Computed values

1. ScInN2 (P4/mmm): MACE-MPA-0 (machine-learned potential) (remark: without LO-TO splitting) highest-frequency Γ mode without LO–TO splitting 467 1/cm
2. Bi4S3Te3 (R3m, #160): MACE-MPA-0+D3(BJ) (machine-learned potential) (remark: without LO-TO splitting) highest-frequency Γ mode without LO–TO splitting 263 1/cm